Computed values

Calculations on Mo on Al's site in α-Al2O3 (R-3c) (charge 0, spin 3/2, about C3 symmetry, nucleus: O with 3 Al at 1.84 to 2.02 Å and 1 Mo at 2.08 Å, 2.08 Å from the atom with the most spin, mean of 3 alike) with HSE06 yield an oxygen-17 hyperfine interaction tensor eigenvalue closest to zero of -1.24 MHz, an oxygen-17 hyperfine interaction tensor eigenvalue with the middle absolute value of 2.52 MHz, a ¹⁷O HFC principal value Aii (greatest in magnitude) of -2.96 MHz and a core contribution to the ¹⁷O Fermi contact term of 1.20 MHz.
With HSE06, we obtain for Be on Ga's site next to Cl on O's site in β-Ga2O3 (C2/m) (charge +1, spin 1/2, on the Ga site with 4 O at a mean 1.84 Å and the O site with 3 Ga at a mean 1.91 Å, about C1 symmetry, nucleus: O with 1 Be at 1.68 Å and 2 Ga at 1.94 to 2.10 Å, with the most spin) an oxygen-17 hyperfine interaction tensor eigenvalue closest to zero of 28.9 MHz, an oxygen-17 hyperfine interaction tensor eigenvalue with the middle absolute value of 30.5 MHz, a ¹⁷O HFC principal value Aii (greatest in magnitude) of -275 MHz and a core contribution to the ¹⁷O Fermi contact term of 87.3 MHz.